Simulation summary

Within r2SCAN meta-GGA, Ni grain boundary diffusion along the Σ9 (221)[1-10] symmetric tilt boundary in fcc Cu (remark: this method missed its lab check) is found to have a migration energy of the Ni–vacancy pair on Cu sites along [1-10] of 0.47 eV, a migration energy of the Ni–vacancy pair on Cu sites along [11-4] of 0.47 eV, a barrier to nickel migration by an interstitial or interstitialcy mechanism along [1-10] of 0.42 eV and a barrier to nickel migration by an interstitial or interstitialcy mechanism along [11-4] of 0.54 eV.